First-principles data

When the gas-phase reaction TiCp(OH)3 → TiCp(OH)2 + OH is calculated with a collision-limit estimate on PBE0-D3(BJ) (remark: not checked against measurements), the upper bound on log10(k∞/s⁻¹) at 200 °C is -23.4, the upper bound on log10(k∞/s⁻¹) at 300 °C is -16.2 and the upper bound on log10(k∞/s⁻¹) at 400 °C is -11.2.
We ran ωB97M-V//ωB97X-D3(BJ) on the gas-phase dissociative ionization e⁻ + (SiMeCl2)2 → CH3SiCl2SiCl2 + CH3⁺ + 2 e⁻ (parent molecule: 1,1,2,2-tetrachloro-1,2-dimethyldisilane) (remark: not checked against measurements) and found that its thermochemical onset at 0 K is 13.61 eV.
When the band of the Si-O stretch of O bonded to two Si (mixed with the O-Si stretch of SiH3 bonded to O; umbrella of SiH3 bonded to O; one mode per cell) at the reacting site before the step O-H* + O-SiH3* → (O)2SiH2* + H2 (earlier: SiH3(NiPr2) binds at O-H and loses NiPr2 as HNiPr2) on amorphous SiO2 slab bearing 4.1 OH per square nanometer of surface (slab model with a cell area of 1.5 nm²) is calculated with PBEsol (remark: such values missed their lab check in r2SCAN+rVV10; one small patch, and a learned potential made the glass), the harmonic frequency is 1028 cm⁻¹.
When HfO2 in the polar orthorhombic Pca2_1 structure with W replacing 6.25% of the cations and 3.12% of the cation sites left empty for charge compensation (fully relaxed, one Hf29W2O64 special quasirandom structure (SQS), single-domain, x_1 along the long axis and x_3 along P, with P referenced to fluorite) is calculated with r2SCAN+rVV10 (remark: not checked against measurements), the stiffness coefficient C44 is 89 GPa, the stiffness coefficient C55 is 90 GPa and the stiffness coefficient C66 is 130 GPa.
When an O atom (bonded to 3 Ga; 3.64 Å from the defect) at interstitial H (charge -1; as a hydroxyl; nearest metals Ga at 2.4 Å, Ga at 2.4 Å, Ga at 2.5 Å, Ga at 2.5 Å and Ga at 2.6 Å) in amorphous Ga-Zn oxide (Ga:Zn = 2:1) is calculated with LAK on r2SCAN geometries (remark: such values missed their lab check; a learned potential made the glass; metals trap two of the electrons, and in HSE06 such forms are almost never as stable as charge +1; the sign means little, as η is near 1), the C_Q(¹⁷O) is -4.45 MHz.
We ran rev-vdW-DF2 on multilayer WSe2 with 8 layers in the AbA-BcB-CaC-AbA-BcB-CaC-AbA-BcB configuration (stacking sequence read from the bottom up, capital letters denote anions) (remark: not checked against measurements) and found that its average electrostatic potential at the atoms of layer 2 relative to those of layer 1 (layers numbered from the bottom) is -42.9 mV, its average electrostatic potential at the atoms of layer 3 relative to those of layer 2 (layers numbered from the bottom) is -53.4 mV, its average electrostatic potential at the atoms of layer 4 relative to those of layer 3 (layers numbered from the bottom) is -53.4 mV, its average electrostatic potential at the atoms of layer 5 relative to those of layer 4 (layers numbered from the bottom) is -53.2 mV, its average electrostatic potential at the atoms of layer 6 relative to those of layer 5 (layers numbered from the bottom) is -53.3 mV and its average electrostatic potential at the atoms of layer 7 relative to those of layer 6 (layers numbered from the bottom) is -53.6 mV.
We ran PBEsol ΔSCF on HSE06 geometries on an O atom (bonded to 1 Si at 1.65 Å, 1 Hf at 2.22 Å and 1 Zr at 2.30 Å; 3.8 Å from the defect's centre; at the interface) at an O vacancy (charge +2; 0.4 Å into the orthorhombic Hf0.5Zr0.5O2 from the interface) in a stack of Hf0.5Zr0.5O2 (orthorhombic, (100) orientation) on SiO2 (amorphous) (remark: atoms' shifts narrowly missed their lab check; one small model of the interface; the alloy is an ordered stand-in; atoms move off their sites) and found that its XPS binding-energy shift of O 1s from the same atom's defect-free value is 0.98 eV, its O 1s ΔBE, initial-state part (with defect minus without, same atom) is 1.09 eV and its core-hole screening contribution to the O 1s shift with respect to the same atom in the absence of the defect is -0.11 eV.
We ran HSE06 on C_N in wurtzite AlN (charge +1, spin 1, about C1 symmetry, nucleus: Al with 3 N at 1.85 Å and 1 C at 2.15 Å, 2.15 Å from the atom with the most spin) (remark: the isotropic part lacks core polarization) and found that its isotropic component of the aluminum-27 hyperfine interaction is -12.2 MHz and its ²⁷Al anisotropic hyperfine constant b (A∥ = a + 2b) is 7.61 MHz.
When gaseous Ir(C2H4)2 (name: bis(ethylene)iridium) is calculated with PBE0-D3(BJ)//ωB97X-D3(BJ) (remark: not checked against measurements; includes a large, rough spin-orbit shift), the electron affinity at the fixed neutral geometry is 0.70 eV.
We ran rev-vdW-DF2 on an ordered monolayer of the thiol C6H6S (R-SH → RS* + H*, R = phenyl, H* on a surface anion) on bare monoclinic HfO2(001) (3.79 molecules per nm², 2 per cell) (remark: this kind of calculation missed its lab check; such changes were mostly too negative) and found that its change in work function after coating, taken as the vacuum-level step with band bending neglected is -1.32 eV.
We ran optB88-vdW//r2SCAN+rVV10 on bis(cyclopentadienyl)ruthenium adsorbed on a full inhibitor layer of butylphosphonic acid (bound by BuPO3H2 → PC4H10O3* + ½ H2; 5.6 per nm²), less one molecule per cell, on bare TiN(100) (1.78 nm² cell) (remark: not checked against measurements) and found that its ΔE_ads for the molecularly adsorbed state (negative = stable) is -0.84 eV.
We ran DD-PBE0 on HSE06 geometries on Si_Hf in zircon-type HfSiO4 (charge -1, spin 1/2, about C1 symmetry, nucleus: Si with 3 O at 1.74 to 1.78 Å, part of the defect and with the most spin) and found that its net spin within the atom's Voronoi cell is 0.620 electrons.
We ran DD-RSH-CAM on Cu_i in yttrium aluminum garnet (Y3Al5O12) (remark: a lower state may be missing; this method missed its lab check on levels) and found that its ZPL for capture of a valence-band hole (initial charge state +1) is 4.30 eV, its relaxation energy E_rel (hole capture, initial charge +1) is 1.92 eV, its avg. phonon energy (h⁺ capture at q = +1) is 56 meV, its classical barrier for nonradiative hole capture in charge state +1 is 0.73 eV, its peak emission energy Eem for hole capture at charge +1 (if radiative) is 2.37 eV and its emission linewidth at 300 K for hole capture by the +1 charge state is 0.86 eV.
We ran optB88-vdW//rev-vdW-DF2 on the reaction NbCp(CO)4(g) + 2 SiH4(g) → NbSi2(s) + 5/3 CH3CCH(g) + 4 CO(g) + 19/6 H2(g) (remark: this method missed its lab check, putting depositions too far uphill) and found that its electronic energy change of the reaction, ΔE is 4.40 eV, its reaction free energy ΔG(T = 200 °C, pi = 1 bar for each gas) is 0.22 eV, its reaction free energy ΔG(T = 300 °C, pi = 1 bar for each gas) is -0.59 eV and its reaction free energy ΔG(T = 400 °C, pi = 1 bar for each gas) is -1.39 eV.
When polar orthorhombic (Pca21) HfO2 with Ca on 3.12% of the cation sites and compensating vacancies on 1.56% of the O sites ((001) film at 0% biaxial strain, one quasi-random Hf31CaO63 cell) is calculated with LDA (remark: not checked against measurements), the average low-frequency dielectric constant at constant strain is 21.0, the static dielectric constant normal to the film at fixed strain is 21.4, the ε∞ (mean) is 5.09, the static dielectric constant for E ∥ a (long axis), clamped cell is 18.9, the static dielectric constant along b at fixed strain is 22.7 and the static relative permittivity εr along the polar c-axis at constant strain is 21.4.
When an M-phase (P21/c) Hf0.5Zr0.5O2 (010) film with 6 layers of metal ions and vacuum on both sides (alternating Hf/Zr atomic layers, clean surfaces) is calculated with r2SCAN+rVV10 (remark: not checked against measurements), the surface excess stress parallel to the cell edge of length 5.11 Å (positive values indicate tension) is 0.84 N/m, the surface stress ⊥ 5.11 Å cell edge (+ tensile, − compressive) is 4.82 N/m and the shear surface stress abs(f12) (axis 1 along the 5.11 Å lattice vector) is 0.38 N/m.
We ran ωB97M-V/C-PCM//B3LYP-D4 on the aqueous cleavage of the Si-O bond of Si(OH)3-OH by HF with H3PO4 (3 additional explicit water molecules, 1 M preassociated etchant, associative pathway) (remark: this method missed its lab check) and found that its Gibbs energy of activation at 25 °C taken as the largest increase from the reactants or any preceding minimum is 64.8 kJ/mol and its log10 of the reaction rate per bond in 1/s from the Eyring equation at 25 °C with the preassociated etchant complex at 1 M is 1.4.
We ran RPBE on F at the asymmetric 35.4° grain boundary (1 -4 1)/(-11 -4 5) (Σ27) in L12 Al3Sc (lowest arrangement found, 1.88 solute atoms per nm²) (remark: not checked against measurements; the solute changed the boundary's structure) and found that its average ΔE_seg per solute relative to the lowest-energy bulk site in Al3Sc (negative values favor segregation) is -1.87 eV.
When an O atom (bonded to 2 In and 3 Zn; 3.24 Å from the defect) at interstitial H (charge +1; as a hydroxyl; nearest metals Zn at 2.4 Å, Zn at 2.5 Å, In at 2.6 Å, In at 2.7 Å and In at 2.9 Å) in amorphous indium-zinc oxide (2:1 In:Zn) is calculated with r2SCAN (remark: such values missed their lab check; a learned potential made the glass), the C_Q(¹⁷O) is -1.31 MHz and the asymmetry parameter η of the electric field gradient tensor is 0.66.
When the gas-phase dissociation CoI(CO)3⁻ → Co(CO)3⁻ + I is calculated with ωB97M-V//ωB97X-D3(BJ) (remark: not checked against measurements; the double hybrid and the other functionals disagree), the dissociation energy D_0 is 3.11 eV.
When the gas-phase ligand exchange Ni(CH2CHCH2)2 + SiH2Cl2 → Ni(CH2CHCH2)Cl + SiH2ClCH2CHCH2 is calculated with ωB97M-V//ωB97X-D3(BJ) (remark: not checked against measurements), the ΔH‡(298 K) relative to separated reactants on the singlet surface is 72.0 kJ/mol.
We ran ωB97X-D3(BJ) on the transition state of the gas-phase reaction MoOF4 + HOSiH2OSiH2OH → MoO(OSiH2OSiH2OH)F3 + HF (singlet path; path: proton relay through the neighboring OH; second reactant: a molecular model of a pair of neighbouring silanols; surface modeled: silica) and found that its d(Mo–O) of the forming bond is 2.05 angstrom, its Mayer bond order of the forming Mo-O bond is 0.57, its d(H–F) of the forming bond is 1.40 angstrom, its Mayer bond order of the forming H-F bond is 0.22, its d(H–O) of the forming bond is 1.15 angstrom and its Mayer bond order of the forming H-O bond is 0.59.
When anatase-phase TiO2 doped with 3 Ti-site and 1 interstitial Sc per 12-formula-unit cell (stress-free P1 structure, lowest-energy arrangement identified) is calculated with r2SCAN+rVV10 (remark: not checked against measurements), the length of the shortest cell axis is 3.860 angstrom, the middle lattice parameter is 3.954 angstrom, the maximum lattice parameter is 9.563 angstrom, the unit-cell volume per formula unit (V/Z) is 36.49 Å^3 and the greatest distance of any atom from its ideal site is 0.49 angstrom.
When C_i in 4H-SiC (spin magnetic moments of 1 and 2 μB in charge states +1 and 0, respectively) is calculated with HSE06 (remark: the spin is unsure; from an extrapolated curve; such barriers missed their lab check, and real ones can be far lower), the classical hole capture barrier at charge 0 from the configuration coordinate diagram is 0.88 eV.
When a surface Ti atom (bonded to H and 8 Si, and to C and Zn of the adsorbate; 0.1 Å above the adsorbate-free surface's top heavy atom; one of 2 alike) beside intact adsorbed ZnEt2 on pristine (001) facet of C54-type TiSi2 (adsorbed at an areal density of 0.64/nm²) is calculated with r2SCAN ΔSCF on r2SCAN+rVV10 geometries (remark: its lab check passed, but had no case like this; the thin slab distorts; the surface is metastable, as it has a lower form; its calibration, in a metal, may not carry over), the Ti 2p3/2 core-level binding energy (CLBE, Fermi-level reference, aligned to one measured peak) is 454.08 eV.
We ran r2SCAN on regular In-O bonding site near the all-amorphous interface of Al2O3 on In3GaZn2O8 (3.3 Å into the amorphous In3GaZn2O8 from interface 2, total charge 0, reaction: In-O + H2O → In-OH + H-O) (remark: one path at one site in one model; an end point may not be fully relaxed; not checked against measurements) and found that its barrier for the forward reaction is 0.37 eV, its backward barrier is 0.71 eV and its energy difference between final and initial states, E_f − Ei is -0.33 eV.
We ran HSE06 ΔSCF on r2SCAN+rVV10 geometries on a C atom (in C2H6N; bonded to 3 H and N; one of 2 alike) of the adsorbed product of the step SiMe3(NMe2) → SiMe3* + NMe2* on bare GaN(10-10) surface (adsorbed at an areal density of 1.01/nm²) (remark: its lab check passed, but had no case like this; the product may have lower forms) and found that its BE(C 1s) relative to E_vac of the surface prior to adsorption (single-line experimental calibration) is 289.85 eV.
We ran ωB97M-V/SMD//B3LYP-D4 on the second transition state in the aqueous cleavage of the Si-O bond of Si(CH3)(OH)2-OSiH3 (a cluster model of a low-k organosilicate) by water (helped by H2SO4) (3 further explicit waters, etchant at 1 mol/L, its parts already together, associative path; at this point: H transfer) and found that its WBI(Si–O_leaving) is 0.45, its partial charge on the central Si from IAO population analysis is 1.78 e and its net atomic charge of the leaving O from IAO population analysis is -0.92 e.
When the reaction N-H* + Hf(MeCp)2Me(OMe) → N-Hf(MeCp)2(OMe)* + CH4 (Hf(MeCp)2Me(OMe) = methoxo(methyl)bis(methylcyclopentadienyl)hafnium) on a-Si3N4 with 4.3 NH2/nm² and 4.3 NH/nm² (1.16 nm² periodic slab model) is calculated with ωB97M-V//r2SCAN+rVV10 (remark: not checked against measurements; its edge-sharing tetrahedra may be unusually reactive; one patch of a glass that a learned potential made; the slab has a lower form), the energy change of reaction from isolated reactants to adsorbed products is -2.29 eV, the reaction energy including product desorption, relative to the separated reactants is -2.10 eV and the reaction energy for desorption of the gaseous product is 0.19 eV.
We ran RPBE//rev-vdW-DF2 on the reaction Zn(dmap)* → Zn* + dmap* on Ni(111) (dmap: 1-dimethylamino-2-propoxide) (remark: this method puts whole depositions too far uphill) and found that its ΔrE for separately adsorbed species is 0.23 eV.
We ran r2SCAN ΔSCF on r2SCAN+rVV10 geometries on a Cl atom (no bond to the surface; accepting 3 H bonds from O) of reacted HCl (split into Cl (with no bond to the surface) and H (on O)) on hydroxylated MgO(111), with 13.1 bridging OH per nm² (coverage 1.09 per nm²) (remark: its lab check passed, but had no case like this; other products may be lower) and found that its BE(Cl 2p3/2) relative to E_vac of the surface prior to adsorption (single-line experimental calibration) is 200.45 eV.
We ran optB88-vdW//rev-vdW-DF2 on CHC bound to the Si-terminated (210) face of HfSi (unit cell with b < c < a) (remark: the same calculation in rev-vdW-DF2 missed its lab check) and found that its ΔE_form (ref. CH4(g) and H2(g)) is 2.89 eV.